Simulation summary

[detailed balance with unit sticking on optB88-vdW//rev-vdW-DF2] Al(C2H5)2(EtCp) adsorbed on Al/Ru-terminated RuAl(110) (remark: the same calculation in rev-vdW-DF2 missed its lab check on binding energies; an adsorbate's ring lies on the surface, and has nearly left its metal): base-10 logarithm of the desorption rate constant in s⁻¹ at 200 °C = -11.8, base-10 logarithm of the desorption rate constant in s⁻¹ at 300 °C = -5.9, base-10 logarithm of the desorption rate constant in s⁻¹ at 400 °C = -1.8
[detailed balance with unit sticking on r²SCAN+rVV10//rev-vdW-DF2] AlH(N(CH₃)₂)2 adsorbed on Al-terminated NiAl(100) (remark: the same calculation in rev-vdW-DF2 missed its lab check on binding energies): base-10 logarithm of the desorption rate constant in s⁻¹ at 200 °C = -18.7, base-10 logarithm of the desorption rate constant in s⁻¹ at 300 °C = -12.0, base-10 logarithm of the desorption rate constant in s⁻¹ at 400 °C = -7.3
[detailed balance with unit sticking on rev-vdW-DF2] AlH(CH3)Cl adsorbed on Al-terminated Ni2Al3(10-11) (remark: this method missed its lab check on binding energies): base-10 logarithm of the desorption rate constant in s⁻¹ at 200 °C = -6.2, base-10 logarithm of the desorption rate constant in s⁻¹ at 300 °C = -2.1, base-10 logarithm of the desorption rate constant in s⁻¹ at 400 °C = 0.8
[detailed balance with unit sticking on r²SCAN+rVV10//rev-vdW-DF2] CH₂CCH₂ adsorbed on Al/Cu-terminated η2-CuAl(001) (axes b < c < a) (remark: the same calculation in rev-vdW-DF2 missed its lab check on binding energies): base-10 logarithm of the desorption rate constant in s⁻¹ at 200 °C = -7.7, base-10 logarithm of the desorption rate constant in s⁻¹ at 300 °C = -3.3, base-10 logarithm of the desorption rate constant in s⁻¹ at 400 °C = -0.2